Computed values

r2SCAN with spin–orbit coupling gives spinel Y2MgSe4 a Seebeck coefficient at zero doping and T = 900 K of -409 μV K⁻¹.

r2SCAN with spin–orbit coupling predicts that ZnGeAsP (I212121) (remark: The undoped crystal's own electrons and holes change the coefficient by 10 μV/K or more up to 10¹⁸ per cm³ at 900 K, and the second set's often at heavier doping and lower temperature too. Those values hang on the gap, and on giving electrons and holes the same relaxation time. r2SCAN usually makes a gap too narrow. HSE06 gives these bands a gap of 1.60 eV) has an undoped thermopower at 600 K with ∇T along a of -274 μV K⁻¹, an undoped thermopower at 900 K with ∇T along a of -169 μV K⁻¹, an intrinsic Sbb(600 K) of -302 μV K⁻¹, an intrinsic Sbb(900 K) of -176 μV K⁻¹, an undoped thermopower at 600 K with ∇T along c of -245 μV K⁻¹ and an undoped thermopower at 900 K with ∇T along c of -149 μV K⁻¹.

r2SCAN with spin–orbit coupling gives AgInSe2 (Pna21) (remark: The undoped crystal's own electrons and holes change the coefficient by 10 μV/K or more up to 10¹⁸ per cm³ at 600 K and up to 10¹⁹ at 900 K, and the second set's often at heavier doping and lower temperature too. Those values, of which some even have their sign reversed, hang on the gap, and on giving electrons and holes the same relaxation time. r2SCAN usually makes a gap too narrow. HSE06 gives these bands a gap of 0.99 eV) an undoped thermopower at 300 K with ∇T along c of -741 μV K⁻¹, an undoped thermopower at 600 K with ∇T along c of -368 μV K⁻¹ and an undoped thermopower at 900 K with ∇T along c of -247 μV K⁻¹.

r2SCAN with spin–orbit coupling predicts that BaZnTiSe4 (P4/nbm) has a Seebeck coefficient at zero doping and T = 900 K of 281 μV K⁻¹.

HSE06 with spin–orbit coupling predicts that TiS3 (titanium trisulfide) (P21/m) has a Seebeck coefficient at zero doping and T = 600 K of 84 μV K⁻¹ and a Seebeck coefficient at zero doping and T = 900 K of 59 μV K⁻¹.

r2SCAN with spin–orbit coupling gives Sr2CaAsN (Imma) (remark: The undoped crystal's own electrons and holes change the coefficient by 10 μV/K or more up to 10¹⁸ per cm³ at 900 K, and the second set's often at heavier doping and lower temperature too. Those values hang on the gap, and on giving electrons and holes the same relaxation time. r2SCAN usually makes a gap too narrow. HSE06 gives these bands a gap of 1.09 eV) a Seebeck coefficient at zero doping and T = 600 K of -207 μV K⁻¹ and a Seebeck coefficient at zero doping and T = 900 K of -154 μV K⁻¹.

r2SCAN with spin–orbit coupling gives K2S5 (P212121) a Seebeck coefficient at zero doping and T = 900 K of -670 μV K⁻¹.

r2SCAN with spin–orbit coupling gives monoclinic dicopper tin trisulfide (remark: The undoped crystal's own electrons and holes change the coefficient by 10 μV/K or more up to 10¹⁹ per cm³ at 300 K, up to 10²⁰ at 600 K and up to 10²⁰ at 900 K, and the second set's often at heavier doping and lower temperature too. Those values, of which some even have their sign reversed, hang on the gap, and on giving electrons and holes the same relaxation time. r2SCAN usually makes a gap too narrow. HSE06 gives these bands a gap of 0.57 eV) a Seebeck coefficient α without doping (third most conductive axis, T = 300 K) of -87 μV K⁻¹, a Seebeck coefficient α without doping (third most conductive axis, T = 600 K) of -71 μV K⁻¹ and a Seebeck coefficient α without doping (third most conductive axis, T = 900 K) of -61 μV K⁻¹.

r2SCAN with spin–orbit coupling predicts that IrSe2 (Pnma) (remark: The undoped crystal's own electrons and holes change the coefficient by 10 μV/K or more up to 10²¹ per cm³ at 300 K, up to 10²¹ at 600 K and up to 10²¹ at 900 K, and the second set's often at heavier doping and lower temperature too. Those values hang on the overlap, and on giving electrons and holes the same relaxation time. r2SCAN can close a real gap. HSE06 gives these bands no gap) has an undoped thermopower at 300 K with ∇T along c of -21 μV K⁻¹, an undoped thermopower at 600 K with ∇T along c of -24 μV K⁻¹ and an undoped thermopower at 900 K with ∇T along c of -30 μV K⁻¹.

r2SCAN with spin–orbit coupling gives BaAl2Si2 (Pnma) (remark: The undoped crystal's own electrons and holes change the coefficient by 10 μV/K or more up to 10²⁰ per cm³ at 300 K, up to 10²⁰ at 600 K and up to 10²¹ at 900 K, and the second set's often at heavier doping and lower temperature too. Those values, of which some even have their sign reversed, hang on the overlap, and on giving electrons and holes the same relaxation time. r2SCAN can close a real gap. HSE06 gives these bands no gap) an undoped thermopower at 300 K with ∇T along a of 8 μV K⁻¹, an undoped thermopower at 600 K with ∇T along a of 24 μV K⁻¹, an undoped thermopower at 900 K with ∇T along a of 49 μV K⁻¹, an intrinsic Sbb(300 K) of -1 μV K⁻¹, an intrinsic Sbb(600 K) of -33 μV K⁻¹ and an intrinsic Sbb(900 K) of -53 μV K⁻¹.

r2SCAN with spin–orbit coupling gives YPtGe2 (Immm) (remark: The undoped crystal's own electrons and holes change the coefficient by 10 μV/K or more up to 10²¹ per cm³ at 300 K, up to 10²¹ at 600 K and up to 10²¹ at 900 K, and the second set's often at heavier doping and lower temperature too. Those values hang on the overlap, and on giving electrons and holes the same relaxation time. HSE06 gives these bands no gap) an undoped thermopower at 300 K with ∇T along c of -7 μV K⁻¹, an undoped thermopower at 600 K with ∇T along c of -9 μV K⁻¹ and an undoped thermopower at 900 K with ∇T along c of -8 μV K⁻¹.

r2SCAN with spin–orbit coupling gives CaBi2PdO6 (R3) (remark: The undoped crystal's own electrons and holes change the coefficient by 10 μV/K or more up to 10¹⁸ per cm³ at 900 K, and the second set's often at heavier doping and lower temperature too. Those values hang on the gap, and on giving electrons and holes the same relaxation time. r2SCAN usually makes a gap too narrow. HSE06 gives these bands a gap of 2.23 eV) an undoped thermopower at 600 K with ∇T along a of -690 μV K⁻¹, an undoped thermopower at 900 K with ∇T along a of -514 μV K⁻¹, an undoped thermopower at 600 K with ∇T along c of -311 μV K⁻¹ and an undoped thermopower at 900 K with ∇T along c of -324 μV K⁻¹.

HSE06 with spin–orbit coupling gives ZrTe3 (P21/m) a Seebeck coefficient at zero doping and T = 300 K of -22 μV K⁻¹, a Seebeck coefficient at zero doping and T = 600 K of -40 μV K⁻¹ and a Seebeck coefficient at zero doping and T = 900 K of -52 μV K⁻¹.

r2SCAN with spin–orbit coupling gives PtGeSe (Pca21) (remark: The undoped crystal's own electrons and holes change the coefficient by 10 μV/K or more up to 10¹⁸ per cm³ at 600 K and up to 10¹⁹ at 900 K, and the second set's often at heavier doping and lower temperature too. Those values, of which some even have their sign reversed, hang on the gap, and on giving electrons and holes the same relaxation time. r2SCAN usually makes a gap too narrow. HSE06 gives these bands a gap of 0.86 eV) an undoped thermopower at 300 K with ∇T along a of -271 μV K⁻¹, an undoped thermopower at 600 K with ∇T along a of -152 μV K⁻¹, an undoped thermopower at 900 K with ∇T along a of -109 μV K⁻¹, an intrinsic Sbb(300 K) of 12 μV K⁻¹, an intrinsic Sbb(600 K) of -3 μV K⁻¹ and an intrinsic Sbb(900 K) of -18 μV K⁻¹.

r2SCAN with spin–orbit coupling predicts that Cu2In2TeS3 (C2) (remark: The undoped crystal's own electrons and holes change the coefficient by 10 μV/K or more up to 10¹⁹ per cm³ at 600 K and up to 10²⁰ at 900 K, and the second set's often at heavier doping and lower temperature too. Those values, of which some even have their sign reversed, hang on the gap, and on giving electrons and holes the same relaxation time. r2SCAN usually makes a gap too narrow. HSE06 gives these bands a gap of 1.01 eV) has a Seebeck coefficient at zero doping and T = 300 K of -434 μV K⁻¹, a Seebeck coefficient at zero doping and T = 600 K of -200 μV K⁻¹ and a Seebeck coefficient at zero doping and T = 900 K of -132 μV K⁻¹.

r2SCAN with spin–orbit coupling predicts that monoclinic Pt3Si (remark: The undoped crystal's own electrons and holes change the coefficient by 10 μV/K or more up to 10²¹ per cm³ at 300 K, up to 10²¹ at 600 K and up to 10²¹ at 900 K, and the second set's often at heavier doping and lower temperature too. Those values hang on the overlap, and on giving electrons and holes the same relaxation time) has a Seebeck coefficient at zero doping and T = 300 K of 7 μV K⁻¹, a Seebeck coefficient at zero doping and T = 600 K of 13 μV K⁻¹ and a Seebeck coefficient at zero doping and T = 900 K of 9 μV K⁻¹.

r2SCAN with spin–orbit coupling predicts that Ca2Sb2O2Se3 (C2/m) (remark: The undoped crystal's own electrons and holes change the coefficient by 10 μV/K or more up to 10¹⁸ per cm³ at 600 K and up to 10¹⁹ at 900 K, and the second set's often at heavier doping and lower temperature too. Those values hang on the gap, and on giving electrons and holes the same relaxation time. r2SCAN usually makes a gap too narrow. HSE06 gives these bands a gap of 0.63 eV) has an intrinsic Seebeck coefficient along the direction of highest electrical conductivity at 300 K of 67 μV K⁻¹, an intrinsic Seebeck coefficient along the direction of highest electrical conductivity at 600 K of -8 μV K⁻¹, an intrinsic Seebeck coefficient along the direction of highest electrical conductivity at 900 K of -30 μV K⁻¹, an undoped Seebeck coefficient along the second-best conducting direction at 300 K of -16 μV K⁻¹, an undoped Seebeck coefficient along the second-best conducting direction at 600 K of 3 μV K⁻¹ and an undoped Seebeck coefficient along the second-best conducting direction at 900 K of 11 μV K⁻¹.

r2SCAN with spin–orbit coupling predicts that FeRuTe4 (P2/m) (remark: The undoped crystal's own electrons and holes change the coefficient by 10 μV/K or more up to 10¹⁹ per cm³ at 600 K and up to 10²⁰ at 900 K, and the second set's often at heavier doping and lower temperature too. Those values hang on the gap, and on giving electrons and holes the same relaxation time. r2SCAN usually makes a gap too narrow) has an intrinsic Seebeck coefficient along the direction of highest electrical conductivity at 300 K of 294 μV K⁻¹, an intrinsic Seebeck coefficient along the direction of highest electrical conductivity at 600 K of 86 μV K⁻¹, an intrinsic Seebeck coefficient along the direction of highest electrical conductivity at 900 K of 111 μV K⁻¹, an undoped Seebeck coefficient along the second-best conducting direction at 300 K of 507 μV K⁻¹, an undoped Seebeck coefficient along the second-best conducting direction at 600 K of 228 μV K⁻¹ and an undoped Seebeck coefficient along the second-best conducting direction at 900 K of -26 μV K⁻¹.

r2SCAN with spin–orbit coupling predicts that Zr3TiS8 (R-3m) (remark: The undoped crystal's own electrons and holes change the coefficient by 10 μV/K or more up to 10¹⁸ per cm³ at 600 K and up to 10¹⁹ at 900 K, and the second set's often at heavier doping and lower temperature too. Those values hang on the gap, and on giving electrons and holes the same relaxation time. r2SCAN usually makes a gap too narrow. HSE06 gives these bands a gap of 1.28 eV) has a Seebeck coefficient at zero doping and T = 600 K of 18 μV K⁻¹ and a Seebeck coefficient at zero doping and T = 900 K of 39 μV K⁻¹.

HSE06 with spin–orbit coupling predicts that Li2PtH2 (Immm) has an undoped thermopower at 300 K with ∇T along c of -6 μV K⁻¹, an undoped thermopower at 600 K with ∇T along c of -8 μV K⁻¹ and an undoped thermopower at 900 K with ∇T along c of -9 μV K⁻¹.

r2SCAN with spin–orbit coupling gives AgAsTeO6 (P-31c) (remark: The undoped crystal's own electrons and holes change the coefficient by 10 μV/K or more up to 10¹⁸ per cm³ at 600 K and up to 10¹⁹ at 900 K, and the second set's often at heavier doping and lower temperature too. Those values, of which some even have their sign reversed, hang on the gap, and on giving electrons and holes the same relaxation time. r2SCAN usually makes a gap too narrow. HSE06 gives these bands a gap of 2.06 eV) a Seebeck coefficient at zero doping and T = 600 K of -443 μV K⁻¹ and a Seebeck coefficient at zero doping and T = 900 K of -316 μV K⁻¹.

HSE06 with spin–orbit coupling gives RbBa4Sb3O (I4/mcm) an undoped thermopower at 900 K with ∇T along a of -412 μV K⁻¹ and an undoped thermopower at 900 K with ∇T along c of -311 μV K⁻¹.

r2SCAN with spin–orbit coupling predicts that CaCd2P2 (P-3m1) has a Seebeck coefficient at zero doping and T = 900 K of -272 μV K⁻¹.

HSE06 with spin–orbit coupling predicts that In3AsSe3 (Pmn21) has an undoped thermopower at 600 K with ∇T along a of -389 μV K⁻¹, an undoped thermopower at 900 K with ∇T along a of -258 μV K⁻¹, an intrinsic Sbb(600 K) of -888 μV K⁻¹, an intrinsic Sbb(900 K) of -607 μV K⁻¹, an undoped thermopower at 600 K with ∇T along c of -756 μV K⁻¹ and an undoped thermopower at 900 K with ∇T along c of -528 μV K⁻¹.